{"formula": "ordered SrAg2Sb1.5As0.5", "sg": "P-4m2, No. 115", "xc": "r2SCAN+rVV10", "free-carrier plasma frequency [eV]": 3.96, "square root of the mean-square Fermi velocity [×10⁵ m/s]": 7.18, "ρ_0λ product [×10⁻¹⁶ Ω m²]": 24.5, "minimum unscreened plasma frequency [eV]": 1.64, "largest principal plasma frequency [eV]": 4.71, "product of bulk resistivity and mean free path (ρ_0λ) along the optimal axis [×10⁻¹⁶ Ω m²]": 17.7}